Calculated properties

Co19Si8B4 (No. 5) was studied in DFT-r2SCAN, where its average Bader volume per Co atom equals 10.3 Å³, its average Bader volume per Si atom equals 10.4 Å³ and its average Bader volume per B atom equals 7.0 Å³.
V3Mg4LiO12 (No. 122) was studied in DFT-r2SCAN, where its average Bader volume per Li atom equals 3.7 Å³, its average Bader volume per Mg atom equals 4.7 Å³, its average Bader volume per V atom equals 7.2 Å³ and its average Bader volume per O atom equals 14.8 Å³.
MnPd9Sn2 (P4/mmm) was studied in DFT-r2SCAN, where its average Bader volume per Mn atom equals 11.1 Å³, its average Bader volume per Pd atom equals 16.2 Å³ and its average Bader volume per Sn atom equals 15.4 Å³.
Within r2SCAN+rVV10, Pb2FeC6N6 (No. 147) is found to have an average Bader volume per Pb atom of 25.2 Å³, an average Bader volume per Fe atom of 7.8 Å³, an average Bader volume per C atom of 10.1 Å³ and an average Bader volume per N atom of 18.7 Å³.
Within DFT-r2SCAN, NiBaGe (No. 198) is found to have an average Bader volume per Ba atom of 27.0 Å³, an average Bader volume per Ni atom of 18.8 Å³ and an average Bader volume per Ge atom of 24.9 Å³.
La2MgIn9 (P4/mmm) was studied in DFT-r2SCAN, where its average Bader volume per La atom equals 24.1 Å³, its average Bader volume per Mg atom equals 7.8 Å³ and its average Bader volume per In atom equals 28.6 Å³.
La10Re2Br15 (P-1) was studied in r2SCAN+rVV10, where its average Bader volume per La atom equals 24.1 Å³, its average Bader volume per Re atom equals 35.9 Å³ and its average Bader volume per Br atom equals 41.6 Å³.
Within DFT-r2SCAN, Hf3MoC4 (R-3m) is found to have an average Bader volume per Hf atom of 10.8 Å³, an average Bader volume per Mo atom of 11.8 Å³ and an average Bader volume per C atom of 12.7 Å³.
Within DFT-r2SCAN, Al2Sr3N4 (No. 15) is found to have an average Bader volume per Sr atom of 17.1 Å³, an average Bader volume per Al atom of 4.0 Å³ and an average Bader volume per N atom of 19.4 Å³.
C10H14ClMnN5O5 (P-1) was studied in r2SCAN+rVV10, where its average Bader volume per Mn atom equals 10.1 Å³, its average Bader volume per C atom equals 10.0 Å³, its average Bader volume per O atom equals 17.0 Å³, its average Bader volume per N atom equals 12.1 Å³, its average Bader volume per H atom equals 3.8 Å³ and its average Bader volume per Cl atom equals 32.1 Å³.
Within r2SCAN+rVV10, CePbTl2Se4 (No. 10) is found to have an average Bader volume per Tl atom of 31.1 Å³, an average Bader volume per Pb atom of 25.5 Å³, an average Bader volume per Ce atom of 20.1 Å³ and an average Bader volume per Se atom of 33.2 Å³.
PtSm2BaO5 (No. 127) was studied in DFT-r2SCAN, where its average Bader volume per Ba atom equals 22.7 Å³, its average Bader volume per Sm atom equals 14.5 Å³, its average Bader volume per Pt atom equals 18.4 Å³ and its average Bader volume per O atom equals 12.4 Å³.
Within DFT-r2SCAN, In3La5Br (No. 193) is found to have an average Bader volume per La atom of 27.4 Å³, an average Bader volume per In atom of 41.9 Å³ and an average Bader volume per Br atom of 28.3 Å³.
Within DFT-r2SCAN, Sr2AgGa (P21/m) is found to have an average Bader volume per Sr atom of 23.7 Å³, an average Bader volume per Ag atom of 38.2 Å³ and an average Bader volume per Ga atom of 40.5 Å³.
BaGeN2 (No. 64) was studied in DFT-r2SCAN, where its average Bader volume per Ba atom equals 24.3 Å³, its average Bader volume per Ge atom equals 9.4 Å³ and its average Bader volume per N atom equals 16.3 Å³.
Within DFT-r2SCAN, AlHfAu2 (No. 225) is found to have an average Bader volume per Au atom of 24.1 Å³, an average Bader volume per Hf atom of 13.0 Å³ and an average Bader volume per Al atom of 9.7 Å³.
Fe3GaC (R-3m) was studied in DFT-r2SCAN, where its average Bader volume per Fe atom equals 10.8 Å³, its average Bader volume per Ga atom equals 14.9 Å³ and its average Bader volume per C atom equals 9.0 Å³.
TeO2 (Fdd2) was studied in DFT-r2SCAN, where its average Bader volume per Te atom equals 18.2 Å³ and its average Bader volume per O atom equals 14.8 Å³.
Within r2SCAN+rVV10, Pu3K3TeS8 (No. 166) is found to have an average Bader volume per K atom of 21.5 Å³, an average Bader volume per Pu atom of 20.9 Å³, an average Bader volume per Te atom of 20.0 Å³ and an average Bader volume per S atom of 32.9 Å³.
Within DFT-r2SCAN, In2GaSn (P4/mmm) is found to have an average Bader volume per In atom of 24.6 Å³, an average Bader volume per Ga atom of 22.1 Å³ and an average Bader volume per Sn atom of 27.4 Å³.
Within DFT-r2SCAN, RuFe2Cr (No. 123) is found to have an average Bader volume per Cr atom of 10.7 Å³, an average Bader volume per Fe atom of 11.8 Å³ and an average Bader volume per Ru atom of 16.9 Å³.
Within r2SCAN+rVV10, C17H14ClN3O4S (No. 2) is found to have an average Bader volume per C atom of 9.4 Å³, an average Bader volume per H atom of 6.3 Å³, an average Bader volume per O atom of 16.1 Å³, an average Bader volume per N atom of 12.2 Å³, an average Bader volume per S atom of 22.7 Å³ and an average Bader volume per Cl atom of 30.0 Å³.
ScCsGeS4 (No. 11) was studied in r2SCAN+rVV10, where its average Bader volume per Cs atom equals 37.7 Å³, its average Bader volume per Sc atom equals 10.8 Å³, its average Bader volume per Ge atom equals 11.8 Å³ and its average Bader volume per S atom equals 30.1 Å³.
Y4RuIr (C2/c) was studied in DFT-r2SCAN, where its average Bader volume per Y atom equals 19.6 Å³, its average Bader volume per Ru atom equals 31.4 Å³ and its average Bader volume per Ir atom equals 40.9 Å³.